First-principles data

- CrPSe₂S₂ (space group C2/m, #12): r2SCAN+rVV10 mean Bader charge (Cr) 1.30 e, mean Bader charge (P) 1.09 e, mean Bader charge (Se) -0.44 e, mean Bader charge (S) -0.75 e
- YCoB₂ (space group Pnma, #62): DFT (r2SCAN) mean Bader charge (Y) 1.63 e, mean Bader charge (Co) -0.15 e, mean Bader charge (B) -0.74 e
- YNiC₂ (space group Amm2, #38): DFT (r2SCAN) mean Bader charge (Y) 1.86 e, mean Bader charge (Ni) 0.08 e, mean Bader charge (C) -0.97 e
- FeRh4Zn2Ga (space group P4/mmm): DFT (r2SCAN) mean Bader charge (Fe) 0.76 e, mean Bader charge (Rh) -0.58 e, mean Bader charge (Zn) 0.46 e, mean Bader charge (Ga) 0.63 e
- C₅H₅NO₄S (space group P2₁2₁2₁, #19): r2SCAN+rVV10 mean Bader charge (C) 0.33 e, mean Bader charge (H) 0.33 e, mean Bader charge (O) -1.35 e, mean Bader charge (N) -1.37 e, mean Bader charge (S) 3.46 e
- YSc₃ (space group P6̄m2, #187): DFT (r2SCAN) mean Bader charge (Y) -0.24 e
- Rb₃Mg₂SnF₉ (space group P3̄m1, #164): DFT (r2SCAN) mean Bader charge (Rb) 0.90 e, mean Bader charge (Mg) 1.79 e, mean Bader charge (Sn) 1.65 e, mean Bader charge (F) -0.88 e
- Au5Ge2 (space group C2/c): DFT (r2SCAN) mean Bader charge (Au) -0.24 e, mean Bader charge (Ge) 0.59 e
- Ca₂Rh₄CuSb₃ (space group P4̄m2, #115): DFT (r2SCAN) mean Bader charge (Ca) 1.44 e, mean Bader charge (Rh) -0.78 e, mean Bader charge (Cu) 0.03 e, mean Bader charge (Sb) 0.07 e
- Ba₃CaMg₄ (space group P4/mmm, #123): DFT (r2SCAN) mean Bader charge (Ba) 0.89 e, mean Bader charge (Ca) 1.19 e, mean Bader charge (Mg) -0.97 e
- Cu3Ni3Te8 (space group R-3m): DFT (r2SCAN) mean Bader charge (Cu) 0.19 e, mean Bader charge (Ni) 0.17 e, mean Bader charge (Te) -0.13 e
- Pd5S2 (space group C2/c): DFT (r2SCAN) mean Bader charge (Pd) 0.16 e, mean Bader charge (S) -0.41 e
- NaLiTl2F8 (space group P2/m): DFT (r2SCAN) mean Bader charge (Na) 0.91 e, mean Bader charge (Li) 0.93 e, mean Bader charge (Tl) 1.97 e, mean Bader charge (F) -0.72 e
- CuBrCl₃ (space group P1̄, #2): r2SCAN+rVV10 mean Bader charge (Cu) 1.00 e, mean Bader charge (Br) 0.06 e, mean Bader charge (Cl) -0.36 e
- BaMg₂MnSe₄ (space group Cmcm, #63): r2SCAN+rVV10 mean Bader charge (Ba) 1.43 e, mean Bader charge (Mg) 1.69 e, mean Bader charge (Mn) 1.03 e, mean Bader charge (Se) -1.46 e
- Ca₄PdCu₃ (space group Pmm2, #25): DFT (r2SCAN) mean Bader charge (Ca) 1.32 e, mean Bader charge (Pd) -1.63 e, mean Bader charge (Cu) -1.21 e
- Rb₂CaHgF₆ (space group Fm3̄m, #225): DFT (r2SCAN) mean Bader charge (Rb) 0.91 e, mean Bader charge (Ca) 1.66 e, mean Bader charge (Hg) 1.32 e, mean Bader charge (F) -0.80 e
- C₂₆H₁₆N₆ (space group P1̄, #2): r2SCAN+rVV10 mean Bader charge (C) 0.23 e, mean Bader charge (H) 0.09 e, mean Bader charge (N) -1.26 e
- DyGa3 (space group P63/mmc): DFT (r2SCAN) mean Bader charge (Dy) 1.42 e, mean Bader charge (Ga) -0.47 e
- AgHgPaBr6 (space group P-31c): r2SCAN+rVV10 mean Bader charge (Ag) 0.53 e, mean Bader charge (Hg) 0.06 e, mean Bader charge (Pa) 2.42 e, mean Bader charge (Br) -0.50 e
- Y₂Rh₃ZnSi₄ (space group P4̄m2, #115): DFT (r2SCAN) mean Bader charge (Y) 1.77 e, mean Bader charge (Rh) -1.54 e, mean Bader charge (Zn) 0.08 e, mean Bader charge (Si) 0.25 e
- YPt₄CuAl₂ (space group R3̄m, #166): DFT (r2SCAN) mean Bader charge (Y) 1.87 e, mean Bader charge (Pt) -1.60 e, mean Bader charge (Cu) 0.37 e, mean Bader charge (Al) 2.09 e
- Cu₃ZrTe₄ (space group P4̄3m, #215): r2SCAN+rVV10 mean Bader charge (Cu) 0.10 e, mean Bader charge (Zr) 1.65 e, mean Bader charge (Te) -0.49 e
- SrIr₃Al₂ (space group P6/mmm, #191): DFT (r2SCAN) mean Bader charge (Sr) 1.40 e, mean Bader charge (Ir) -1.83 e, mean Bader charge (Al) 2.05 e
- Ba₂Sb₂Te (space group I4/mmm, #139): r2SCAN+rVV10 mean Bader charge (Ba) 1.30 e, mean Bader charge (Sb) -0.61 e, mean Bader charge (Te) -1.40 e
- YPd₇Si₂ (space group I4/mmm, #139): DFT (r2SCAN) mean Bader charge (Y) 1.74 e, mean Bader charge (Pd) -0.51 e, mean Bader charge (Si) 0.92 e
- C₁₁H₁₉NO₅ (space group P2₁, #4): r2SCAN+rVV10 mean Bader charge (C) 0.54 e, mean Bader charge (H) 0.07 e, mean Bader charge (O) -1.21 e, mean Bader charge (N) -1.26 e
- Ba6IrO2 (space group C2/m): r2SCAN+rVV10 mean Bader charge (Ba) 0.83 e, mean Bader charge (Ir) -2.04 e, mean Bader charge (O) -1.47 e
- Ag6CuS4 (space group C2): DFT (r2SCAN) mean Bader charge (Ag) 0.40 e, mean Bader charge (Cu) 0.53 e, mean Bader charge (S) -0.73 e
- Cu₃GeSe₂S₂ (space group Fmm2, #42): DFT (r2SCAN) mean Bader charge (Cu) 0.53 e, mean Bader charge (Ge) 1.13 e, mean Bader charge (Se) -0.57 e, mean Bader charge (S) -0.79 e
- Y₆ZrO₁₂ (space group R3̄, #148): DFT (r2SCAN) mean Bader charge (Y) 2.24 e, mean Bader charge (Zr) 2.67 e, mean Bader charge (O) -1.34 e
- Zr2RuRh (space group P4/mmm): DFT (r2SCAN) mean Bader charge (Zr) 1.56 e, mean Bader charge (Ru) -1.55 e, mean Bader charge (Rh) -1.56 e